Cadmium replacing gallium (Cd<sub>Ga</sub>) in GaNbZr in I4/mmm (1-in-10 replacement) was studied in r2SCAN meta-GGA, where its energy of substitution equals 1.96 eV.